Simulation summary

C₆H₁₅N₃OP₂ [P3̄] by r2SCAN+rVV10 -> avg. Bader charge (C) 0.00 e, avg. Bader charge (H) 0.04 e, avg. Bader charge (P) 2.65 e, avg. Bader charge (O) -1.53 e, avg. Bader charge (N) -1.47 e
Ag₄HgCl₈ [P1̄] by r2SCAN+rVV10 -> average atomic basin volume of silver from Bader analysis 17.9 Å³, average atomic basin volume of mercury from Bader analysis 20.7 Å³, average atomic basin volume of chlorine from Bader analysis 28.0 Å³